With r2SCAN meta-GGA, we obtain for AgAl<sub>3</sub> in P-1, triclinic a PDOS(E<sub>F</sub>) of silver 4d orbitals per eV per atom of Ag of 0.079 and a PDOS(E<sub>F</sub>) of aluminum 3p orbitals per eV per atom of Al of 0.25. With r2SCAN meta-GGA, we obtain for Y<sub>6</sub>Ru<sub>5</sub>Rh in Immm, orthorhombic (remark: metallic, and in good metals electrons carry most of the heat) a Pugh's ductility index (B/G) of 2.34, a speed of longitudinal sound waves of 4.81 km s⁻¹, a transverse sound velocity of 2.51 km s⁻¹, a mean sound speed of 2.81 km s⁻¹, a Θ<sub>D</sub> of 310 K and a glass limit of κ<sub>lat</sub> of 0.75 W/m-K. With r²SCAN shifted to the HSE06 gap, we obtain for SrCaSn(PO<sub>4</sub>)<sub>2</sub> in P2<sub>1</sub>/m, monoclinic a long-wavelength refractive index of 1.74, a high-frequency dielectric constant of 3.02, a 589 nm refractive index of 1.76, a Δn(λ → ∞) of 0.015, a birefringence value (Δn) at λ = 589 nm of 0.018 and an Abbe number V<sub>d</sub> of 40. Calculations on K<sub>2</sub>SrPaTe<sub>4</sub> in P2/m, monoclinic with r²SCAN+rVV10 yield a Pa local moment of 0.98 μ_B. Calculations on fergusonite TbNbO<sub>4</sub> with r2SCAN meta-GGA yield an elastic constant C<sub>11</sub> of 234 GPa, an elastic constant C<sub>12</sub> of 76.1 GPa, an elastic constant C<sub>13</sub> of 154 GPa, an elastic constant C<sub>22</sub> of 234 GPa, an elastic constant C<sub>23</sub> of 95.8 GPa and an elastic constant C<sub>33</sub> of 283 GPa. Calculations on ScGaCr2O6 in R3 with r²SCAN+U yield a modulus of rigidity (G) of 106 GPa, a Young's modulus of elasticity of 274 GPa, a Poisson's ratio (μ) of 0.29, a ρ<sub>calc</sub> of 5.14 g cm⁻³, a K of 220 GPa and a universal anisotropy factor A<sub>U</sub> of 0.10. Calculations on C<sub>10</sub>H<sub>6</sub>N<sub>4</sub>O<sub>4</sub>S<sub>2</sub> in P2<sub>1</sub>/c, monoclinic with r²SCAN+rVV10 yield an atomic volume of 10.7 Å³/atom. With r2SCAN meta-GGA, we obtain for La3LuBeS7 in P63 a Pugh's ductility index (B/G) of 1.70, a speed of longitudinal sound waves of 4.45 km s⁻¹, a transverse sound velocity of 2.56 km s⁻¹, a mean sound speed of 2.84 km s⁻¹, a Θ<sub>D</sub> of 295 K and a glass limit of κ<sub>lat</sub> of 0.65 W/m-K. With r²SCAN+rVV10, we obtain for C<sub>10</sub>H<sub>18</sub>MgN<sub>12</sub>O<sub>6</sub> in P-1, triclinic an E above hull of 205 meV/atom, a cohesive energy (E<sub>coh</sub>) of 4.56 eV per atom and a ρ<sub>calc</sub> of 1.70 g cm⁻³. With r2SCAN meta-GGA, we obtain for Mg2Pd3Bi2 in R3m a formation energy from the elements of -0.47 eV per atom. With HSE06 hybrid DFT, we obtain for Cu<sub>2</sub>C<sub>2</sub>N<sub>3</sub>H<sub>2</sub>Cl<sub>2</sub> in Imma, orthorhombic a computed E<sub>gap</sub> of 1.40 eV. With r²SCAN+rVV10, we obtain for Ag<sub>5</sub>Bi<sub>2</sub>Br<sub>12</sub> in P-1, triclinic a barycentre of the filled part of the Br 4p band referenced to the Fermi energy of -2.66 eV. With r2SCAN meta-GGA, we obtain for the 119Sn Mössbauer spectrum of LiLa3SnS7 in P63 a Sn isomer shift relative to CaSnO<sub>3</sub> or SnO<sub>2</sub> of 1.31 mm/s, a quadrupole splitting (QS) at the Sn site of 0.29 mm/s, an electric field gradient (EFG) V<sub>zz</sub> at tin nuclei of -3.45 ×10²¹ V/m² and a η of the EFG at Sn of 0.00. With r2SCAN meta-GGA, we obtain for SrPtAu in Imma, orthorhombic a distance between nearest gold atoms of 2.81 Å, a nearest-neighbour Pt–Au distance of 2.82 Å and a nearest-neighbour Sr–Pt distance of 3.27 Å. With r2SCAN meta-GGA, we obtain for Sc<sub>5</sub>Cu<sub>4</sub>Ga in P4/mmm, tetragonal (remark: metallic, and in good metals electrons carry most of the heat) a Pugh's ductility index (B/G) of 2.11, a speed of longitudinal sound waves of 5.40 km s⁻¹, a transverse sound velocity of 2.91 km s⁻¹, a mean sound speed of 3.25 km s⁻¹, a Θ<sub>D</sub> of 374 K and a glass limit of κ<sub>lat</sub> of 0.93 W/m-K. With r2SCAN meta-GGA, we obtain for Pd2RhS4 in Imma a bare conduction-electron plasma energy E<sub>p</sub> of 2.51 eV, a minimum unscreened plasma energy over polarizations of 2.36 eV, a lowest plasmon energy of 20.37 eV, an absorptance averaged over the solar spectrum in the opaque limit of 51 %, a luminous transmittance of a 10 nm thick film of 28 % and a width of the energy range where the principal components of Re ε differ in sign of 0.00 eV. Calculations on Zr<sub>2</sub>TiIn<sub>2</sub> in C2/m, monoclinic with r2SCAN meta-GGA yield a g(E<sub>F</sub>) of 0.46 per eV per atom. With r2SCAN meta-GGA, we obtain for La<sub>2</sub>CuAu<sub>3</sub>Ga<sub>4</sub> in P-4m2, tetragonal a wavelength of the dip in reflectivity of 410 nm and a R at the reflectance dip of 37 %. With r2SCAN meta-GGA, we obtain for NaCl-type HoAs a reflectivity (450 nm) of 35 %, a reflectivity (550 nm) of 35 %, a reflectivity (633 nm) of 37 % and a reflectivity (650 nm) of 38 %. With r²SCAN+U, we obtain for Fe<sub>2</sub>InO<sub>4</sub> in C2/m, monoclinic a Pugh's ductility index (B/G) of 3.06, a speed of longitudinal sound waves of 6.56 km s⁻¹, a transverse sound velocity of 3.13 km s⁻¹, a mean sound speed of 3.52 km s⁻¹, a Θ<sub>D</sub> of 457 K and a glass limit of κ<sub>lat</sub> of 1.4 W/m-K. With r2SCAN meta-GGA, we obtain for YCuAsO in P4/nmm, tetragonal an electric field gradient (EFG) V<sub>zz</sub> at yttrium nuclei of 7.32 ×10²¹ V/m², a η of the EFG at Y of 0.00, an electric field gradient (EFG) V<sub>zz</sub> at copper nuclei of 1.28 ×10²¹ V/m², a η of the EFG at Cu of 0.00, a Cu quadrupolar coupling magnitude of 6.80 MHz and a Cu NQR frequency ν<sub>NQR</sub> (highest line) of 3.40 MHz. Calculations on CuNi<sub>3</sub>O<sub>6</sub> in Cmmm, orthorhombic with r²SCAN+U yield a magnetic moment of 0.10 Bohr magnetons per atom. Calculations on BAsO<sub>3</sub> in P2<sub>1</sub>/c, monoclinic with r²SCAN+rVV10 yield an electric field gradient (EFG) V<sub>zz</sub> at boron nuclei of 2.57 ×10²¹ V/m², a η of the EFG at B of 0.09, a B quadrupolar coupling magnitude of 2.52 MHz, a B NQR frequency ν<sub>NQR</sub> (highest line) of 1.26 MHz, an electric field gradient (EFG) V<sub>zz</sub> at arsenic nuclei of -28.1 ×10²¹ V/m² and a η of the EFG at As of 0.10. With r²SCAN+rVV10, we obtain for La6GeSe5 in C2/m a barycentre of the filled part of the Ge 4p band referenced to the Fermi energy of -1.68 eV, a Se 4p orbital occupancy per atom of 4.5 and a barycentre of the filled part of the Se 4p band referenced to the Fermi energy of -4.32 eV.